DFT results

- RuThSi2 (Cmcm): r²SCAN E_f -0.81 eV per atom
- ScI3Cl2 (C2/c): r²SCAN ε∞ 4.29
- Cs3Ag3Sb2 (R-3m): GGA-PBEsol mean atomic volume 35.6 Å³/atom
- RhAsTe (P2_13): r²SCAN ε∞ 22.02, lowest zone-center optical phonon frequency 106 cm^-1, highest Γ-point phonon frequency including LO–TO splitting 264 cm^-1